{"formula": "PdZrHfMg", "sg": "P4mm", "xc": "hybrid DFT (HSE06)", "calculated band gap [eV]": 0.0}
{"formula": "MoTaCN", "sg": "P-3m1", "xc": "DFT (r2SCAN)", "DOS near EF (about ±0.2 eV) [states/eV per atom]": 0.229}
{"formula": "In2MgSeSTe2", "sg": "P1", "xc": "hybrid DFT (HSE06)", "calculated band gap [eV]": 1.9}
{"formula": "SnZnZr", "sg": "P63/mmc", "xc": "AM05", "DOS near EF (about ±0.2 eV) [states/eV per atom]": 0.797}
{"formula": "Ga2SbS4", "sg": "I4/m", "xc": "MACE-MPA-0 (machine-learned potential)", "bulk elastic modulus [GPa]": 15}
{"formula": "211 MAX phase AlTa2C", "case": "-2.4% biaxial strain in the (10-10) plane", "experimental value": "unstrained AlTa2C (211 MAX phase, P63/mmc): band gap = 0 eV (a metal, no gap)", "xc": "hybrid DFT (HSE06)", "calculated band gap [eV]": 0.0}
{"formula": "Pt2Ti2Ca", "sg": "I4/mmm", "xc": "PET-OMat-S (machine-learned potential)", "VRH shear modulus G [GPa]": 35.46, "VRH Young's modulus [GPa]": 95.90, "elastic tensor component C11 [GPa]": 148.2, "elastic tensor component C12 [GPa]": 85.83, "elastic tensor component C13 [GPa]": 87.88, "elastic tensor component C33 [GPa]": 154.2}
{"formula": "K2SrMg2S4", "sg": "C2/m", "xc": "hybrid DFT (HSE06)", "remark": "without LO-TO splitting", "highest phonon wavenumber at q = 0 (without LO–TO splitting) [cm⁻¹]": 403}